| Compound | Space group | System | Method | Remark | Result |
|---|---|---|---|---|---|
| Y3Al5O12 garnet | - | phosphorus at an interstitial site | HSE06 | a lower state may be missing; an unsure finite-size correction; the host's gap may be too narrow; this method missed its lab check | (5+/3+) defect level above the top of the valence band 2.22 eV; (5+/3+) defect level below the bottom of the conduction band 4.07 eV |
| B-Nb2O5 | C2/c | Mo on Nb's site | G0W0@r2SCAN + r2SCAN relaxation energies | less sure for a partly filled d or f shell; the host's gap is unsure; not converged with the cell's size; not checked against measurements | (+/0) defect level above the top of the valence band 3.10 eV |
| Mg_Mo in free-standing monolayer 2H-MoTe2 | - | - | r2SCAN+rVV10 | such values missed their lab check | (+/0) defect level above the top of the valence band -0.15 eV; (+/0) defect level below the bottom of the conduction band 1.32 eV; ε(+1/0) − E_vac -5.22 eV; (0/-) defect level above the top of the valence band 0.48 eV; (0/-) defect level below the bottom of the conduction band 0.69 eV; ε(0/-1) − E_vac -4.59 eV |
| orthorhombic ZrO2 | Pca2_1, #29 | substitutional manganese impurity at the zirconium site | r2SCAN with HSE06 band edges | a lower state may be missing; a charge may not be stable; less sure for a partly filled d or f shell; the carriers may be the host's own; the host's gap may be too narrow; this method missed its lab check | (3+/+) defect level above the top of the valence band 0.15 eV; (3+/+) defect level below the bottom of the conduction band 5.35 eV |
| lateral O divacancy within one O sublayer of suspended monolayer SnO | - | - | HSE06 | such values missed their lab check | (+/0) defect level above the top of the valence band 1.52 eV; (+/0) defect level below the bottom of the conduction band 2.47 eV; ε(+1/0) − E_vac -4.58 eV; (0/-) defect level above the top of the valence band 2.79 eV; (0/-) defect level below the bottom of the conduction band 1.20 eV; ε(0/-1) − E_vac -3.31 eV |
| monoclinic ordered In0.125Al0.875N | Cm, #8 | substitutional niobium impurity at the indium site, ordered phase of the alloy | HSE06 | less sure for a partly filled d or f shell; the host's gap may be too narrow | (2+/+) defect level above the top of the valence band 2.80 eV; (2+/+) defect level below the bottom of the conduction band 1.75 eV; (+/0) defect level above the top of the valence band 3.57 eV; (+/0) defect level below the bottom of the conduction band 0.98 eV |
| zinc-blende Si0.5Ge0.5 | - | substitutional chromium impurity at the silicon site, ordered alloy, total magnetic moment 2 μB for q = 0 and 3 μB for q = -1 | DD-r2SCAN | may be a broken-symmetry spin state | (0/-) defect level above the top of the valence band 0.68 eV; (0/-) defect level below the bottom of the conduction band 0.42 eV |
| ZrSiO4 | I41/amd | Gd on Si's site | DD-RSH-CAM | a charge may not be stable; this method missed its lab check; 4f levels left out | (+/0) defect level above the top of the valence band 2.71 eV; (+/0) defect level below the bottom of the conduction band 5.27 eV; (0/-) defect level above the top of the valence band 2.72 eV; (0/-) defect level below the bottom of the conduction band 5.26 eV |